Simulation summary

Within transition-state theory on optB88-vdW//r2SCAN+rVV10, the reaction [C5H6O2]H* + Hf(MeCp)2Me(OMe) → [C5H6O2]Hf(MeCp)2(OMe)* + CH4 (Hf(MeCp)2Me(OMe) = methoxo(methyl)bis(methylcyclopentadienyl)hafnium) at a full inhibitor layer of acetylacetone (enol) (bound by Hacac → C5H7O2* + ½ H2; 2.5 per nm²), less one molecule per cell, on pristine Ru(0001) (1.57 nm² slab cell, gas phase at 10 Pa) (remark: not checked against measurements; with estimated vibrations) is found to have a log10 of the net rate per site in s⁻¹ at 150 °C, for this reaction in the absence of competing ones of -6.1, a log10 of the net rate per site in s⁻¹ at 250 °C, for this reaction in the absence of competing ones of -5.7 and a log10 of the net rate per site in s⁻¹ at 350 °C, for this reaction in the absence of competing ones of -5.5.

Within DFT-r2SCAN, a Mg–F defect pair (Mg_{Ti}–F_{O}) in anatase titanium(IV) oxide (q = -1) (remark: such values missed their lab check, which had only other elements) is found to have an average change in titanium 2p binding energy from its perfect-crystal value for 2 atoms 2.4 Å from the defect center (initial-state approximation) of -0.21 eV and an average change in titanium 2p binding energy from its perfect-crystal value for 3 atoms 3.9 Å from the defect center (initial-state approximation) of -0.27 eV.

the reaction CH3C* → CH2C* + H* on Si-terminated ZrSi2(021) (axes c < a < b) was studied in rev-vdW-DF2, where its C-H separation at the saddle point for the dissociating bond equals 1.46 angstrom, its abs(ν_imag) at the TS, rigid slab equals 923 1/cm, its net Bader charge of the adsorbate at the transition state equals -1.52 e and its zero-point energy contribution to the forward activation barrier equals -0.14 eV.

Within PBE0-D3(BJ)//ωB97X-D3(BJ), the gas-phase ion-pair formation e⁻ + BCl2 → BCl⁺ + Cl⁻ + e⁻ (remark: not checked against measurements) is found to have a thermochemical onset at 0 K of 9.96 eV.

amorphous indium gallium oxide (1:2 In:Ga) with one O replaced by N (at an O site with original Ga–O bonds of 1.89 and 2.10 Å and In–O bonds of 2.21 and 2.24 Å) was studied in DFT-r2SCAN (remark: a learned potential made the glass; not checked against measurements, and a related check on crystals missed; a single hole may be bound too weakly; one site in one model), where its donor ionization energy (+1/0) equals 0.50 eV, its (0/-1) charge transition level below the CBM equals 0.80 eV, its (+1/0) charge transition level above the VBM equals 1.22 eV and its acceptor ionization energy (0/-1) equals 0.92 eV.

Ir-site Sb impurity at the 60° dislocation (b = 1/2⟨110⟩) in iridium (Fm3̄m) (1/2⟨110⟩(111) slip system, dislocation line along ⟨110⟩, one defect every 8.1 Å along the dislocation) was studied in r2SCAN on PBEsol geometries (remark: this method missed its lab check in other metals), where its segregation energy to the dislocation, sign chosen so that positive means attraction equals 1.14 eV.

Within HSE06-D3(BJ)//r2SCAN+rVV10, the reaction O-Sn(NMe2)3* + H2O → O-Sn(NMe2)2(OH)* + HNMe2 (co-reactant's ligand exchange; following O-H* + Sn(NMe2)4 → O-Sn(NMe2)3* + HNMe2; the grafted Sn is bonded to one O of the surface) on α-cristobalite SiO₂(101) with 4.9 single Si-OH groups per nm² (1.63 nm² surface cell) (remark: r2SCAN+rVV10 missed its lab check on barriers; a barrierless path may exist; a lower path may exist) is found to have an activation energy with respect to the adsorbed reactant of 0.32 eV, an ETS − E(separated reactants) of -0.41 eV, a reverse activation barrier measured from the adsorbed final state of 0.28 eV and an overall energy barrier including desorption (largest rise from any state to a later one) of 0.68 eV.

SrTiO₃ in its perovskite form (fully strained epitaxial (001) film on SrRuO₃, monoclinic Cc phase) was studied in r2SCAN+rVV10 (remark: not checked against measurements; its symmetry isn't settled), where its average bond length at the Sr sites equals 2.745 angstrom, its d_min of Sr bonds equals 2.630 angstrom, its ECN of Sr equals 11.6, its maximum atomic displacement of Sr relative to its ideal position equals 0.06 angstrom, its average bond length at the Ti sites equals 1.949 angstrom and its d_min of Ti bonds equals 1.905 angstrom.

In on Ge's site in rutile GeO2 (P42/mnm) (charge -1) was studied in PBEsol (partly with r2SCAN force constants) + T-matrix (remark: not checked against measurements; the defect's scattering is probably a little low; a weak resonance can come from the cell's size), where its frequency of resonant phonon scattering equals 3.0 THz.

Within DFT-r2SCAN, a Zn atom (bonded to 4 O; 3.30 Å from the defect) at an O vacancy (charge 0; the missing O was bonded to 4 Zn; nearest metals Zn at 1.5 Å, Zn at 1.8 Å, Zn at 1.9 Å, Zn at 2.8 Å and Zn at 3.3 Å) in amorphous In-Ga-Zn oxide (In:Ga:Zn = 1:1:4) (remark: such values missed their lab check; a learned potential made the glass) is found to have a ⁶⁷Zn NMR quadrupolar coupling parameter C_Q of 24.8 MHz and a η (EFG) of 0.43.

Co at the Σ13 (431)[1̄11] STGB in fcc Cu (solute replacing Cu at 1.6 Å from the GB plane, coverage of 1 atom per 0.98 nm²) was studied in DFT-r2SCAN (remark: this method missed its lab check), where its impurity segregation energy with respect to the substitutional position in bulk Cu (negative = attractive) equals 0.00 eV.

SiH₂I₂(ads) on bare β-phase Ga₂O₃(010) (molecular adsorption, coverage 0.73 nm⁻²) was studied in RPBE-D3//r2SCAN+rVV10 (remark: not checked against measurements; partly dissociated, with a bond stretched by over 18%; the surface is metastable, as it has a lower form; at best metastable, as a reacted form is lower in r2SCAN+rVV10), where its adsorption energy (negative if bound) equals -1.41 eV.

an isolated pair of neutral Ag atoms (lowest electronic state found, classical scattering by the repulsive part of the potential, by centre-of-mass energy) was studied in scalar-relativistic MP2 (remark: not checked against measurements), where its diffusion cross section at 100 eV equals 5.24 Å².

Within ωB97X-D3(BJ), gaseous Mo(PhEt)(CO)⁺ (doublet, cation of: carbonyl(ethylbenzene)molybdenum) is found to have a minimum Mo–C distance between central atom and ligand of 2.043 angstrom, a largest Mo–C separation between centre and ligand of 2.285 angstrom and a C-Mo-PhEt angle of 125 degrees.

Within DFT-r2SCAN, a pair of Pt atoms, each substituting for Ni, in nickel monosilicide (Pnma) (structure type: MnP, supercell: 96 sites, pair distance: 3.41 Å, site-to-site distance: 3.34 Å, shared host neighbors: 2) (remark: not checked against measurements) is found to have a binding energy Eb (positive values indicate an attractive interaction) of -0.005 eV.

a polar o-phase (Pca21) Hf₀.₅Zr₀.₅O₂ (011) film with 8 layers of metal ions and vacuum on both sides (polarization along the c axis, alternating Hf/Zr layers, per 37 Å² surface cell: 3 adsorbed H₂O per side, 1 H⁺ moved from the positive to the negative side) was studied in LDA on r2SCAN+rVV10 geometries (remark: not checked against measurements), where its surface formation energy (mean of both faces, relative to the crystal and free H2O at 0 K) equals -0.45 J/m2, its energy with respect to the bulk monoclinic (P21/c) phase and isolated H₂O at 0 K equals -88.8 meV per cation and its bulk energy of the parent phase with respect to monoclinic P21/c bulk equals 43.3 meV per cation.